The Si-Li pair (Si(Ga)–Li(Ga)) in wurtzite gallium mononitride (P63mc) (charge +1, spin 1, about C1 symmetry, nucleus: Ga with 4 N at 1.93 to 1.98 Å, 1.94 Å from the atom with the most spin) was studied in HSE06 hybrid DFT, where its e²qQ/h for ⁶⁹Ga equals -11.3 MHz, its η_EFG equals 0.75, its spin density integrated over the atom's Voronoi cell equals -0.005 electrons, its s contribution to the site's PAW-sphere spin magnetisation equals -0.006 electrons, its PAW-sphere p spin population of the atom equals -0.009 electrons and its atomic d spin population ρd (PAW sphere) equals 0.010 electrons.

The N-Li pair (N(O)–Li(Ga)) in beta-gallium sesquioxide (charge +1, spin 1, on the Ga site with 4 O at a mean 1.84 Å and the O site with 3 Ga at a mean 1.91 Å, about C1 symmetry, nucleus: Ga with 5 O at 1.92 to 2.04 Å and 1 N at 2.20 Å, 2.2 Å from the atom with the most spin) was studied in PBEsol on HSE06 geometries (remark: the sign means little, as η is near 1), where its e²qQ/h for ⁶⁹Ga equals 14.9 MHz.

Within r2SCAN on HSE06 geometries, Ga on Ge's site next to Ga on Ge's site in rutile GeO2 (P42/mnm) (charge 0, spin 1, about Cs symmetry, nucleus: Ga with 6 O at 1.89 to 2.06 Å, part of the defect, 2.06 Å from the atom with the most spin) is found to have an e²qQ/h for ⁶⁹Ga of -13.1 MHz and a spin density integrated over the atom's Voronoi cell of -0.007 electrons.